Simulation summary

1. Ni<sub>2</sub>KSe<sub>2</sub> (space group I4/mmm), Mn<sub>Ni</sub> center, site fraction 1/10: GGA-PBEsol ΔE<sub>sub</sub> -0.37 eV
2. C (space group R-3m), N<sub>C</sub> center, biaxial ε<sub>∥</sub> = +0.5% on (111), doping level 1/32: GGA-PBEsol ΔE<sub>sub</sub> 4.06 eV
3. Si4CGe3 (space group Amm2), Bi substituting for Si (next to 2 C), 1 in 16: MACE-MPA-0 (machine-learned potential) ΔE<sub>sub</sub> 0.15 eV
4. GaMg<sub>6</sub>Sb (space group Pmm2), Bi<sub>Sb</sub> center, site fraction 1/4: GGA-PBEsol ΔE<sub>sub</sub> 0.21 eV